First-principles data

- GaAs, Te_As–V_Ga pair, charge 0, spin 1, about C3v symmetry, nucleus: As with 4 Ga at 2.45 to 2.47 Å, 4.11 Å from the atom with the most spin, mean of 3 alike: DFT-HSE06 (remark: the ground state is unsure; probably depends on the cell's size) quadrupole coupling constant e²qQ/h of ⁷⁵As 8.33 MHz, asymmetry parameter η 0.54, N↑ − N↓ in the atom's Voronoi cell 0.031 electrons, s contribution to the site's PAW-sphere spin magnetisation 0.001 electrons, p contribution to the site's PAW-sphere spin magnetisation 0.018 electrons